Calculated properties

HSE run on tetragonal Ru-Pt compound RuPt₄ [I4/m, no. 87], neutral vacancy on the Pt sublattice, 30-atom cell finished: density of states within about 0.4 eV of the Fermi level = 0.861 states/eV per atom
GGA-PBEsol run on tetragonal Nb-Ni-Pt compound Nb₈NiPt₃ [I4mm, no. 107] finished: density of states within about 0.4 eV of the Fermi level = 0.847 states/eV per atom, shear modulus (Hill average) = 60.91 GPa, Young's modulus (Hill average) = 166.7 GPa, highest zone-centre vibration of the computed cell = 243.7 cm⁻¹, energy of mixing from Nb2Pt and Nb2Ni in the P4/nmm structure = -1.598 meV/atom, Poisson's ratio (Hill average) = 0.368
GGA-PBEsol run on rhombohedral Ni-Cu-Al compound NiCu₄Al₂ [R3m, no. 160], Pd atom occupying a Cu lattice site (site 1 of 4), 25% Pd finished: density of states within about 0.4 eV of the Fermi level = 0.460 states/eV per atom
SCAN+rVV10 run on B20 NiSi [P2₁3, no. 198], Rh atom occupying a Si lattice site, 1 in 16 finished: density of states within about 0.4 eV of the Fermi level = 0.323 states/eV per atom